[TASK] Ca2 O4 Ti1 in I4/mmm (remark: doubtful): mean electron effective mass = 0.65 electron masses
[DFT (LDA)] Ta2Ni3PdAu2 in I212121 (remark: doubtful: it includes the strain energy of another functional's geometry): energy relative to the C222 order = -27.01 meV/atom
[DFT-PBEsol] Ga1 Mn3 Se8 V1 in R3m, -0.5% biaxial strain in the (0001) plane (remark: doubtful): volume = 18.9 Å³ per atom
[DFT-r2SCAN] Ba2 Fe1 O6 Pb1 in Fm-3m (remark: not the ground state): density of states within about 0.2 eV of the Fermi level = 0.126 states/eV per atom, spin polarisation near the Fermi level = 68.14 %, largest spin moment on one atom = 3.272 μB
[DFT-r2SCAN] Co5 Ni1 Pd4 in P3m1: theoretical band gap = 0.00 eV
[DFT-PBEsol] Cu1 In1 Sn6 in R-3: theoretical band gap = 0.00 eV
[DFT-PBEsol] CuAu-ordered InGaP2 in P-4m2, +1.2% biaxial strain in the (001) plane (remark: doubtful): mean electronic relative permittivity = 11.59, long-wavelength refractive index (mean over directions) = 3.404
[PBE0] Al1 Ga3 Se1 Te3 in Cm, +0.5% biaxial strain in the (001) plane: theoretical smallest direct gap = 2.032 eV